Simulation summary

| crystal | space group | system | functional | remark | result |
|---|---|---|---|---|---|
| initially bare Ge(100), with buckled dimers (p(2×2)), then modified (added F: 4.7 per nm²) | - | recoil ejection of GeF from the surface, kick along the outward normal to the group GeF as a whole, which has 3 Ge-Ge bonds to the surface and whose Ge lies 1.64 Å below the highest atom, 1.28 nm² cell at 0 K | DFT (r2SCAN) | - | mean Ge-Ge anchoring bond length, pre-kick 2.48 Å; d_Ge–F (intragroup, before kick) 1.76 Å; Q_Bader(group) before recoil -0.01 e |
| (10-10) surface of α-quartz SiO2 bearing 7.6 vicinal silanols per nm² | - | band of the Si-O stretch of OH bonded to Si (the lower in wavenumber of 2 such; 3 modes per cell) at the reacting site before the step O-H* + HfCl4 → O-HfCl3* + HCl, 1.3 nm² cell | r²SCAN+rVV10 | - | average length of the bonds undergoing the stretching vibration 1.634 Å; interatomic force constant along the bond axis, from the Cartesian Hessian 25.0 eV/Å² |
| interstitial O near the interface of Hf0.5Zr0.5O2/SiO2 on Si(001) | - | 0.9 Å into the amorphous SiO2 from interface 1, the upper (001) face of Si against SiO2, bonded to 2 Si at charge +1, bonded to 2 Si at charge -2 | hybrid DFT (HSE06) | one site in one model; one charge is only metastable; its rebonding leaves an atom further out short of a bond; the defect moves or rebonds away from this site; not converged with the cell's size; its depth differs with its charge; this method missed its lab check; includes rebonding | ΔQ (-1/-2) 23.6 amu^½ Å |
| GaF3(01-12) (5-fold-coordinated site) | - | reaction Ga* + F* + Hdmae(g) → Ga(dmae)* + HF(g) (dmae = 2-dimethylaminoethoxide) at a top Ga atom (originally bonded to 5 F), 2.01 nm² cell | RPBE//r²SCAN+rVV10 | not checked against measurements | reaction energy of ligand uptake 0.04 eV |
| shorted metal-ferroelectric-metal structure of Pca2_1 Hf0.5Zr0.5O2(001) with Ti-terminated TiN(111) as top and bottom electrodes | - | 8 cation planes thick, ordered alloy, rock-salt TiN strained to fit the film, single domain, polarization counted from cubic fluorite, with Ge in place of all the outermost cations at its top interface | spin-polarized r²SCAN+rVV10 on geometries relaxed without spin | not checked against measurements; an interface reacted | energy difference between polarization states (up minus down) -0.99 J/m^2 |
| O vacancy near the interface of HfO2/SiO2 on Si(001) (model 2) | - | 1.0 Å into the amorphous SiO2 from interface 3, the second interface of SiO2 with HfO2, at a site bonded to 2 Si, Fermi level at the VBM of Si, against O2 molecules | HISS | one site in one model; not converged with the cell's size; not checked against measurements | defect formation energy in charge state +2 6.11 eV |
| amorphous In-Zn mixed oxide with a molar In-to-Zn ratio of 2:1 | - | In atom (neighbours O at 2.15, 2.19, 2.20 and 2.20 Å; H at 1.74 Å; nearest metal Zn at 3.08 Å; 1.74 Å from the defect) at an O vacancy with one H 3.7 Å away (charge -1; as H on metal; the missing O was bonded to 1 In and 2 Zn; the metals nearest to the vacant site are Zn at 1.7 Å, In at 1.8 Å, Zn at 1.8 Å, Zn at 3.0 Å and In at 3.4 Å) | HSE06 on r²SCAN geometries | such values missed their lab check, which had only other elements; a learned potential made the glass; it may ionize in a larger cell; metals trap two of the electrons, and in HSE06 such forms are almost never as stable as charge +1 | indium-115 quadrupolar coupling C_Q -311 MHz; electric-field-gradient (EFG) asymmetry η 0.37 |
| wurtzite ZnO | P6_3mc | vacancy-sulfur pair (V_Zn–S_O), charge +1, spin 1/2, about C1 symmetry, nucleus: Zn with 4 O at 1.94 to 1.98 Å, 3.57 Å from the atom with the most spin | PBEsol on HSE06 geometries | the isotropic part lacks core polarization | isotropic hyperfine coupling constant of ⁶⁷Zn -2.89 MHz; ⁶⁷Zn anisotropic hyperfine constant b (A∥ = a + 2b) 1.24 MHz |
| reaction Al(C2H5)I* → AlI* + C2H5* on Al/Cu-terminated η2-CuAl(001) (axes b < c < a) | - | - | harmonic transition-state theory on r²SCAN+rVV10//rev-vdW-DF2 | the same calculation in rev-vdW-DF2 missed its lab check on barriers | log10 k_fwd (s⁻¹) at 200 °C 4.9; log10 k_fwd (s⁻¹) at 300 °C 6.1; log10 k_fwd (s⁻¹) at 400 °C 7.0; 300 °C reverse rate constant per site at unit coverages, log10(k/s⁻¹) 6.0 |
| dissociation of adsorbed SiH2F2 into SiHF2* and H* on Si-terminated Mo5Si3(110) | - | - | harmonic transition-state theory on optB88-vdW//rev-vdW-DF2 | the same calculation in rev-vdW-DF2 missed its lab check on barriers; the barrier may be too low, as DFT didn't follow the whole path; it probably has a faster way to split | log10 k_fwd (s⁻¹) at 200 °C 12.4; log10 k_fwd (s⁻¹) at 300 °C 12.4; log10 k_fwd (s⁻¹) at 400 °C 12.4; 300 °C reverse rate constant per site at unit coverages, log10(k/s⁻¹) 6.1; log10 of the reaction probability per gas-surface collision at 300 °C 0.0 |
| the gas-phase protolysis WCl4F + HF → WCl3F2 + HCl | - | - | ωB97M-V//ωB97X-D3(BJ) | this method missed its lab check on activation energies; strong spin-orbit coupling is left out | enthalpy of the doublet transition state relative to the separated reactants at 298 K -4.6 kJ mol⁻¹ |
| C | Fd-3m | magnesium-arsenic pair (Mg_C–As_C), charge 0, spin 1/2, about C3v symmetry, nucleus: C with 4 C at 1.49 to 1.55 Å, 4.84 Å from the atom with the most spin, mean of 3 alike | r²SCAN on HSE06 geometries | - | spin density integrated over the atom's Voronoi cell 0.007 electrons |
| anatase TiO2 with 2 W_Ti + 1 Ti vacancy per 16 f.u. | - | lowest arrangement found, stress-free | DFT (LDA) | the same calculation in r2SCAN+rVV10 missed its lab check; these methods wrongly put other TiO2 phases below rutile | total energy with respect to the rutile phase 7.0 meV per formula unit |
| wurtzite GaN alloyed with Zn and Hf at 16.7% and 16.7% of the cation sites, respectively | - | (0001) film at 0% biaxial strain, one quasi-random Ga32Zn8Hf8N48 cell, lowest unconstrained path found for polarization reversal in 48 formula units | r²SCAN+rVV10 | not checked against measurements | activation barrier for ferroelectric switching 96.6 meV per formula unit |
| amorphous Ga-Zn mixed oxide with a molar Ga-to-Zn ratio of 1:1 | - | O atom (bonded to 2 Ga and 2 Zn; to 1 Ga and 2 Zn without the defect; 3.35 Å from the defect) at interstitial H (charge +1; as a hydroxyl; nearest metals Ga at 2.4 Å, Zn at 2.4 Å, Ga at 2.7 Å, Ga at 2.7 Å and Zn at 2.9 Å) | DFT (r2SCAN) | such values missed their lab check; a learned potential made the glass; includes a lasting rearrangement of the glass | electric quadrupole coupling constant C_Q of the O-17 nucleus -3.36 MHz; electric-field-gradient (EFG) asymmetry η 0.40 |
| dimerized Si0.5Ge0.5(100)-(2×1) with all dimer atoms singly capped by hydrogen | - | etch step (*Ge)2(*GeH)SiH + HCl(g) → (*Ge)(*GeH)SiHCl + *GeH (HCl breaking the Si-Ge back bond), at the Si that starts bonded to H at 1.49, Ge at 2.38, Ge at 2.39 and Ge at 2.45 Å, whose 2.38 Å bond breaks, 1.22 nm² cell | HSE06-D3(BJ)//r²SCAN+rVV10 with a ωB97M-V cluster correction | not checked against measurements; one random arrangement of the alloy | reactant adsorption energy (negative if bound) -0.21 eV; reaction energy ΔE_r (product relative to isolated reactants) -0.05 eV |